Computed values

Q: What does PBEsol give for Co2PtPd [P4/mmm, no. 123]?
A: The cell volume per atom is 12.8 Å3/atom.

Q: What does r2SCAN+rVV10 give for NbPt2SeS2Te3 [Cm]?
A: The crystallographic density Dx is 7.592 g/cc, the mean nearest-neighbour (NN) spacing is 2.517 angstrom, the a-axis lattice constant is 18.77 angstrom, the b is 3.696 angstrom, the c lattice constant is 6.368 angstrom and the angle β between the conventional lattice vectors a and c is 92.30 degrees.

Task: estimate the PBEsol result for L12 TaCo3 [Pm-3m].
Answer: near-Fermi-level density of states (DOS, window half-width ≈ 0.4 eV) 1.069 states/eV per atom

Task: estimate the r2SCAN+rVV10 result for Sn3GeSi2N8 [R3m, no. 160].
Answer: calculated width of the largest electronic gap close to EF 1.624 eV and calculated energy of the lowest unoccupied state relative to the highest occupied state 1.624 eV

Task: estimate the rVV10 result for neutral tantalum on the scandium site in scandium orthotantalate (ScTaO4) [P2/m, no. 10] (24-atom supercell).
Answer: net μ_spin per cell 1.967 μB and largest on-site spin moment 0.220 μB

Task: estimate the HSE06 result for a neutral vacant arsenic site (site 2 of 4) in MgPd4As2 [P1, no. 1] (vs. pure elements, 28 atoms/cell) (remark: doubtful: it includes the strain energy of another functional's geometry).
Answer: defect formation enthalpy ΔHf 1.48 eV

Task: estimate the r2SCAN result for Ir2RhGa6 [P-3m1].
Answer: near-Fermi-level density of states (DOS, window half-width ≈ 0.4 eV) 0.402 states/eV per atom

Q: What does r2SCAN give for In substituting for Ga in Ga2Al2AsSb3 [P-4m2] (1 in 8)?
A: The a-axis lattice constant is 4.295 angstrom, the c lattice constant is 12.12 angstrom, the average distance from the dopant site to its 4 nearest neighbors is 2.719 angstrom and the relative variation of the volume per atom is 1.293 %.

Q: What does HSEsol give for a (100)-oriented LuVO3 surface [Pnma, no. 62] (11.1 Å thick layer) (remark: doubtful: this k-mesh is coarse for a metal)?
A: The E_vac − E_VBM is 4.90 eV.

Task: estimate the MEAM (force field) result for a (010)-oriented Ag5Cu surface [Cm, no. 8] (5.6 Å thick layer).
Answer: surface energy per unit area 0.93 J/m^2

Q: What does r2SCAN+D3(BJ)-ATM give for HfWTi2O8 [Cmmm, no. 65]?
A: The near-Fermi-level density of states (DOS, window half-width ≈ 0.4 eV) is 0.536 states/eV per atom.

Q: What does PBEsol give for lithium hexafluoroplumbate(IV) (Li2PbF6) [P-31m, no. 162] (remark: doubtful)?
A: The harmonic average of the effective mass of holes over crystal directions is 5.757 m₀.

Task: estimate the PBEsol result for vanadium incorporated on the bismuth sublattice in rhombohedral BFO (1 out of 8).
Answer: calculated width of the largest electronic gap close to EF 0.492 eV and calculated energy of the lowest unoccupied state relative to the highest occupied state 0.000 eV

Task: estimate the r2SCAN+SOC result for ScTeSe [Cmcm, no. 63].
Answer: near-Fermi-level density of states (DOS, window half-width ≈ 0.4 eV) 0.238 states/eV per atom

Q: What does HSE06 give for a neutral Si-on-Sn antisite in SnGe10Si [P3m1] (48-atom cell, from the pure elements) (remark: doubtful: it includes the strain energy of another functional's geometry)?
A: The defect formation enthalpy ΔHf is -0.39 eV.

Q: What does TM give for Hf substituting for Y in Y2BiO2 [I4/mmm] (25% Hf) (remark: doubtful: the average over energy may be far from the value at the Fermi level itself, and can even change the other way)?
A: The near-Fermi-level density of states (DOS, window half-width ≈ 0.4 eV) is 0.214 states/eV per atom.